Calculated properties

| Compound | Space group | System | Functional | Volume per atom [A^3/atom] |
|---|---|---|---|---|
| SnMgCSe | R3m | uniaxial strain ∥ [11-20]: -2.4% | MACE-MPA-0 (machine-learned potential) | 21.7 |